Simulation summary

rutile tin dioxide, Ni-on-Sn substitution (Ni$_{Sn}$), charge +1, spin 1/2, about C2v symmetry, nucleus: Ni with 6 O at 1.85 to 1.93 Å, part of the defect, 1.93 Å from the atom with the most spin by HSE06 (remark: transition-metal guests' couplings missed their lab check) -> ⁶¹Ni principal hyperfine coupling constant of smallest magnitude 12.9 MHz, principal component of A(⁶¹Ni) with the second-largest absolute value 13.2 MHz, largest-magnitude principal value of the ⁶¹Ni hyperfine tensor 18.0 MHz, core-polarization contribution to the ⁶¹Ni isotropic hyperfine coupling constant -2.04 MHz